crystal, case, theory, remark, zinc-67 quadrupolar coupling C_Q [MHz], quadrupolar asymmetry parameter ηQ
amorphous form of InGaZnO4, "Zn atom (bonded to 5 O; 2.90 Å from the defect) at interstitial H (charge +1; as a hydroxyl; nearest metals Zn at 2.3 Å, Zn at 2.6 Å, Zn at 2.6 Å, Zn at 2.7 Å and Ga at 2.8 Å)", r²SCAN, "such values missed their lab check; a learned potential made the glass; the sign means little, as η is near 1", -16.8, 0.91